## Au7 Mo1 (P-6m2, No. 187)
HSE results
softest optical mode frequency at q = 0 (negative if unstable): 50.24 1/cm

## Cd1 Ga4 P4 Se1 (Cm, No. 8)
SevenNet-0 (machine-learned potential) results
modulus of rigidity (Hill average): 25.24 GPa
E$_{VRH}$: 67.20 GPa
elastic stiffness c11: 103.2 GPa
elastic stiffness c12: 47.27 GPa
elastic stiffness c13: 44.75 GPa
elastic stiffness c33: 117.3 GPa

## ScWMo4 (C2/m)
PET-MAD-S 1.6 (machine-learned potential) results
modulus of rigidity (Hill average): 94.40 GPa
E$_{VRH}$: 241.2 GPa
ν (Hill average): 0.278
longitudinal sound velocity v$_{l}$ (polycrystalline): 5.444 km s⁻¹
polycrystalline shear wave velocity: 3.022 km s⁻¹
Debye temperature from elastic constants: 394.4 K

## scheelite-type BaWO$_{4}$ (I4$_{1}$/a, No. 88), -3.6% [001] uniaxial strain, lateral dimensions fixed
GW (G₀W₀@r2SCAN) results
calculated E$_{g}$: 7.15 eV

## Sn1 Ti2 (P6$_{3}$/mmc, No. 194), +2.4% [1-100]/[0001] shear strain
GGA-PBEsol results
remark: doubtful: the average over energy may be far from the value at the Fermi level itself, and can even change the other way
near-Fermi-level density of states (DOS, window half-width ≈ 0.2 eV): 0.610 states/eV per atom

## MgBe2Zn2S5 (R3m), -1% biaxial strain in the (10-10) plane
HSE results
calculated direct band gap: 4.057 eV
E(ε) − E(0): 2.057 meV per atom
mean in-plane normal stress in the tension-positive convention: -1.470 GPa

## Al1 Ga4 In1 Sb6 (Pmm2, No. 25)
MS0 results
remark: doubtful: the gap is so narrow that the bands may be inverted
hole effective mass m$_{h}$* harmonically averaged over directions: 0.057 m_0

## C4 Cl3 Co1 Ge1 O4 (R3, No. 146)
rVV10 results
modulus of rigidity (Hill average): 4.27 GPa
E$_{VRH}$: 11.33 GPa
elastic stiffness c11: 17.81 GPa
elastic stiffness c12: 10.34 GPa
elastic stiffness c13: 3.41 GPa

## hcp Cu
HSE03 results
near-Fermi-level density of states (DOS, window half-width ≈ 0.2 eV): 0.260 states/eV per atom
mean Fermi velocity ⟨v$_{F}$⟩: 12.66 10⁵ m/s
energy relative to fcc: 10.40 meV per atom

## Ba3 Br14 Sr1 Zn3 (P31m, No. 157)
r²SCAN results
ρ: 4.705 g cm⁻³
mean distance to the closest neighbouring atom: 2.740 Å
a: 9.214 Å
length of lattice vector c: 8.711 Å
mean first-shell distance ⟨R⟩ for the Br site: 2.889 Å

## B2NP, sheet, on the lattice of B2NAs
HSE results
conduction band minimum below the vacuum level: 3.42 eV

## Pt3 Re1 Si4 Y2 (P-4m2, No. 115), (001) plane strained biaxially by +4.5%, remaining dimensions unchanged
GGA-PBEsol results
calculated E$_{g}$: 0.00 eV

## Al3 C4 Mo1 (R-3m, No. 166), using the Ti$_{3}$MoC$_{4}$ cell parameters
HSE results
near-Fermi-level density of states (DOS, window half-width ≈ 0.2 eV): 0.285 states/eV per atom

## Cd2 S3 Se1 Sn2 (R-3m, No. 166), using the Pb$_{2}$Sn$_{2}$S$_{3}$Se cell parameters
r²SCAN results
mean distance to the closest neighbouring atom: 2.949 Å
mean distance between the cadmium site and the 6 closest atoms: 2.895 Å

## Al3 Ru3 Ta1 Ti1 (Pmm2, No. 25)
vdW-DF2 results
remark: doubtful: it includes the strain energy of another functional's geometry
formation energy per atom: -0.39 eV atom⁻¹

## Cr1 Ru1 Ta2 (Fm-3m, No. 225)
LDA results
near-Fermi-level density of states (DOS, window half-width ≈ 0.2 eV): 0.334 states/eV per atom
mean Fermi velocity ⟨v$_{F}$⟩: 4.737 10⁵ m/s

## Ca2 O6 Ta1 Zr1 (R3, No. 146)
HSE results
calculated E$_{g}$: 0.00 eV

## Ag1 Bi1 Na2 S4 (P-42c, No. 112), 67% unlike-species pairs, P-4 ordering
r²SCAN results
cell volume per atom: 27.5 Å³ per atom

## Ac1 Bi2 Li2 Na1 (P-3m1, No. 164)
HSE results
conduction-band effective mass: 0.38 m_0

## Hf3RuRh2 (P4/mmm), at 16 GPa
LDA results
calculated E$_{g}$: 0.00 eV

## As2 Cu1 Sb1 (I-42d, No. 122), (001) plane strained biaxially by +3%, remaining dimensions unchanged
r²SCAN results
mean distance to the closest neighbouring atom: 2.492 Å
shortest Sb–neighbor distance in the first coordination shell: 2.704 Å
longest Sb bond length in the first coordination shell: 2.704 Å

## C5 Ge1 Si10 (P3m1, No. 156), under 12 GPa pressure
SevenNet-0 (machine-learned potential) results
cell volume per atom: 12.0 Å³ per atom

## C1 F1 K1 O3 Sr1 (P-6m2, No. 187)
GGA-PBEsol results
remark: without LO-TO splitting
maximum zone-center phonon frequency (no LO-TO splitting): 1430 1/cm

## Au1 K3 Na2 O2 Te1 (P-4m2, No. 115)
r²SCAN results
conduction-band effective mass: 1.03 m_0

## Cu1 O7 Sc1 V2 (C2, No. 5)
GGA-PBEsol results
remark: doubtful: it relaxed to a cell whose proportions differ from the given one's by over 8%
hole effective mass m$_{h}$* harmonically averaged over directions: 4.091 m_0

## C1 Ga2 Mn2 Sc2 (C2/m, No. 12)
GGA-PBEsol results
a: 10.35 Å
cell parameter along the b axis: 3.278 Å
length of lattice vector c: 6.958 Å
ρ: 5.871 g cm⁻³
mean distance to the closest neighbouring atom: 2.134 Å
β angle of the conventional unit cell: 122.7 degrees

## Ag2 Ga2 S5 Zn1 (Cm, No. 8), using the Ag$_{2}$ZnIn$_{2}$S$_{5}$ cell parameters
r²SCAN results
hole effective mass m$_{h}$* harmonically averaged over directions: 0.939 m_0

## C$_{2}$H$_{12}$Ga$_{2}$N$_{2}$ (P2$_{1}$/c, No. 14), under 8 GPa pressure
DSH results
calculated direct band gap: 6.869 eV

## Hg2Zn6S7Se (P3m1)
WC results
conduction-band effective mass: 0.12 m_0

## Mo1 S2 Se2 W1 (P-6m2, No. 187)
r2SCAN+rVV10 results
hole effective mass m$_{h}$* harmonically averaged over directions: 0.788 m_0

## N3 Sc1 W1 (Pmc2$_{1}$, No. 26)
GGA-PBEsol results
longitudinal sound velocity v$_{l}$ (polycrystalline): 6.041 km s⁻¹
polycrystalline shear wave velocity: 3.007 km s⁻¹
Debye temperature from elastic constants: 442.3 K

## Ge4 Ti2 Y1 (Immm, No. 71)
PET-OMAD-S (machine-learned potential) results
softest optical mode frequency at q = 0 (negative if unstable): 61.74 1/cm